First-principles data

According to HSE, SrLa$_{2}$S$_{2}$F$_{4}$ (space group I4/mmm) has a computed band gap of 2.69 eV. According to PET-OMat-S (machine-learned potential), Ta$_{2}$W$_{3}$TiC$_{6}$ (space group P4mm) has an elastic stiffness c44 of 133.9 GPa, a ν (Hill average) of 0.282, a longitudinal sound velocity v$_{l}$ (polycrystalline) of 6.367 km s⁻¹, a v$_{t}$ (polycrystal) of 3.505 km s⁻¹ and a Debye temperature Θ$_{D}$ from the average sound velocity of 527.7 K. According to r²SCAN, Ba$_{2}$RhPdSn$_{4}$ (space group Amm2) (biaxial ε$_{∥}$ = -1.5%, (100) plane) has a V/N of 26.9 Å^3/atom. At the LDA (VWN) level, MnPd$_{2}$Ga (space group Fm$\bar{3}$m) shows a magnetic moment per atom of 1.00 μB per atom. At the rVV10 level, C$_{2}$As$_{2}$F$_{12}$N$_{2}$Te$_{4}$ (space group P2$_{1}$/c) (external pressure of 2 GPa) shows an average electron effective mass of 1.20 m_0. At the r²SCAN level, PbHgZn$_{2}$Te$_{2}$Se$_{2}$ (space group P1) shows an average electron effective mass of 0.28 m_0. At the GGA-PBEsol level, TaZn$_{2}$ (space group Fd$\bar{3}$m) shows a ν (Hill average) of 0.246, a longitudinal sound velocity v$_{l}$ (polycrystalline) of 5.088 km s⁻¹, a v$_{t}$ (polycrystal) of 2.952 km s⁻¹ and a Debye temperature Θ$_{D}$ from the average sound velocity of 401.7 K. At the rMS-RPBEl level, Ba$_{2}$Ga$_{3}$Al$_{4}$Ge (space group P$\bar{4}$m2) (remark: doubtful: it includes the strain energy of another functional's geometry) shows an E$_{f}$ of -0.37 eV atom⁻¹. According to HSE, Ti$_{2}$RhCu$_{3}$Al$_{2}$ (space group P3m1) has a V/N of 14.4 Å^3/atom. According to GGA-PBEsol, Ti2Co3Al (space group P4/mmm) has a density of states within about 0.2 eV of the Fermi energy of 0.777 states/eV per atom, a spin polarisation near the Fermi level of 26.87 %, a Hill shear modulus of 77.31 GPa, a Young's modulus (Voigt–Reuss–Hill average) of 202.9 GPa, an elastic stiffness c11 of 252.8 GPa and an elastic stiffness c12 of 143.8 GPa. According to GGA-PBEsol, Mo$_{8}$Cr (space group I4/mmm) has a V/N of 14.9 Å^3/atom. According to rVV10, Li$_{7}$VO$_{6}$ (space group R3) (remark: doubtful: it includes the strain energy of another functional's geometry) has an E$_{f}$ of -2.22 eV atom⁻¹. At the LDA level, Au$_{3}$PSe$_{4}$ (space group Pmn2$_{1}$) shows a computed direct band gap of 0.480 eV. At the r²SCAN level, PbGe$_{7}$SeTe$_{7}$ (space group Cm) shows a directionally averaged hole effective mass (harmonic mean) of 0.228 m_0. According to r²SCAN, Y2Ni6AlTl3 (space group C2/m) (+1% biaxial strain in the (100) plane) has a cell parameter a of 10.14 angstrom, a b of 8.445 angstrom, a cell parameter along the c axis of 5.691 angstrom, a crystallographic density D$_{x}$ of 9.427 g cm⁻³, a ⟨d$_{NN}$⟩ of 2.542 angstrom and a shortest Tl nearest-neighbour distance of 2.567 angstrom. At the GGA-PBEsol level, Ru$_{4}$Co$_{2}$PtNi (space group Amm2) shows a lowest zone-centre optic mode frequency (negative when imaginary) of 103.2 cm⁻¹. According to GGA-PBEsol, Nb$_{2}$Mn$_{3}$Al (space group P4/mmm) has a V/N of 13.4 Å^3/atom. According to HSE06+D3, W$_{3}$S$_{2}$Se$_{4}$ (space group P3m1) (+0.5% strain applied along the [11$\bar{2}$0] axis) has a V/N of 20.0 Å^3/atom. According to r²SCAN, RuAlO$_{3}$ (space group R$\bar{3}$) has a crystallographic density D$_{x}$ of 6.087 g cm⁻³, a ⟨d$_{NN}$⟩ of 1.891 angstrom, a cell parameter a of 4.859 angstrom, a cell parameter along the c axis of 14.09 angstrom and a mean distance between the ruthenium site and the 6 closest atoms of 2.072 angstrom. According to r²SCAN, TaNbWRu$_{3}$ (space group P4mm) has a cell parameter a of 2.990 angstrom, a cell parameter along the c axis of 10.47 angstrom, a crystallographic density D$_{x}$ of 13.49 g cm⁻³ and a ⟨d$_{NN}$⟩ of 2.681 angstrom. According to GGA-PBEsol, Sr$_{2}$NiPd (space group P6$_{3}$/mmc) has a V/N of 30.0 Å^3/atom. At the EAM (force field) level, Ti$_{5}$Mo$_{6}$Cu (space group Immm) shows a bulk modulus B$_{0}$ of 172 GPa. According to SevenNet-l3i5 (machine-learned potential), Li$_{2}$Al$_{2}$GeO$_{6}$ (space group C2/m) (remark: without LO-TO splitting) has a highest optical phonon frequency at Γ of 667 cm⁻¹. At the r²SCAN+rVV10 level, Ge$_{2}$STe$_{3}$ (space group P$\bar{3}$m1) shows a V/N of 25.0 Å^3/atom.